DFT results

Calculations on O2 on C2H5-precovered Ru(0001) (2.9 C2H5/nm²) (cell cross-section 1.02 nm^2) with rev-vdW-DF2 (remark: this method missed its lab check on clean surfaces; an adsorbed state may be short-lived; it may split as it lands; the search may have missed a lower arrangement of the layer) yield a ΔE_ads (negative for stable adsorption) of -2.25 eV.

With HSE06-D3//r2SCAN+rVV10, we obtain for PMe3 adsorbed on α-cristobalite SiO2(101) with 4.9 single silanols per nm² (undissociated, 0.61 molecules/nm²) (remark: the same calculation in r2SCAN+rVV10 missed its lab check) a binding energy to the surface (negative if bound) of -0.78 eV.

With r2SCAN+rVV10, we obtain for C2H4 on the (001) face of fluorinated monoclinic HfO2 with 7.6 bridging F/nm² (undissociated, 0.95 molecules/nm²) (remark: not checked against measurements; one of several forms of this termination; the surface is metastable, as it has a lower form) a binding energy to the surface (negative if bound) of -0.66 eV.

With rev-vdW-DF2//r2SCAN+rVV10, we obtain for COS on clean anatase TiO2(101) (undissociated, 0.86 molecules/nm²) (remark: not checked against measurements) a binding energy to the surface (negative if bound) of -0.38 eV.